Computed values

Ba2CaTeO6 (space group Fm-3m) | HSEsol | net moment 0.00 μB/atom
FrRaCrF5 (space group Pmmm) | r2SCAN+U+rVV10 | net moment 0.00 μB/atom
MgCo4Zn (space group F-43m) | r²SCAN | net moment 1.11 μB/atom
RbOCN (space group Cm) | r2SCAN+rVV10 | net moment 0.00 μB/atom
ScCr3S6 (space group R-3) | r2SCAN+rVV10 | net moment 0.00 μB/atom
BaCrSeS (space group P21/m) | GGA-PBE | net moment 0.00 μB/atom
TiCuAl2 (space group P4/mmm) | r²SCAN | net moment 0.00 μB/atom
LaGdFe2O6 (space group Pmn2_1) | r2SCAN+U (remark: the magnetic order is undecided) | net moment 0.00 μB/atom
LiBaBi (space group P63/mmc) | HSE | net moment 0.00 μB/atom
Ag2Se (space group I-4m2) | GGA-PBE | net moment 0.00 μB/atom
Rb2HgPdF6 (space group I4/m) | r²SCAN | net moment 0.00 μB/atom
K5CuSb2 (space group R-3m) | r²SCAN | net moment 0.00 μB/atom
Y2Ni2Ir2P3 (space group I-4m2) | r²SCAN | net moment 0.00 μB/atom
CrNb2O6 (space group Cmc2_1) | r2SCAN+U | net moment 0.00 μB/atom
RbBr3 (space group P4/mmm) | r2SCAN+rVV10 | net moment 0.00 μB/atom
Ag3Sb (space group Pmm2) | GGA-PBE | net moment 0.00 μB/atom
Cs2TlCuF6 (space group Fm-3m) | HSE | net moment 0.00 μB/atom
Cs2LiAuS2 (space group Cccm) | r2SCAN+rVV10 | net moment 0.00 μB/atom
FeMoCl4 (space group P-42c) | r2SCAN+U+rVV10 | net moment 0.00 μB/atom
HfZrNi4Si4 (space group P4/mmm) | r²SCAN | net moment 0.00 μB/atom
NaLa2SbO6 (space group R-3) | r2SCANh | net moment 0.00 μB/atom
Na2HgF4 (space group Cmmm) | r²SCAN | net moment 0.00 μB/atom
cubic perovskite LiSrH3 | GGA-PBE | net moment 0.00 μB/atom
PdAsS (space group P2_13) | r²SCAN | net moment 0.00 μB/atom
Li11Co6O18 (space group P1) | r2SCAN+U (remark: the magnetic order is undecided) | net moment 0.09 μB/atom
Sc5Ga3 (space group P6_3/mcm) | r²SCAN | net moment 0.00 μB/atom
PbLuO2Br (space group Cmcm) | r2SCAN+rVV10 | net moment 0.00 μB/atom
Ba3Pb2Al2O10 (space group P-3m1) | r²SCAN | net moment 0.00 μB/atom
K2AgSb (space group Cmcm) | GGA-PBE | net moment 0.00 μB/atom
Sc2Sn3I8Br4 (space group P-1) | r2SCAN+rVV10 | net moment 0.00 μB/atom
Sr2LaOsO6 (space group P2_1/c) | r²SCAN | net moment 0.00 μB/atom
BiI3 (space group P2_1) | GGA-PBE | net moment 0.00 μB/atom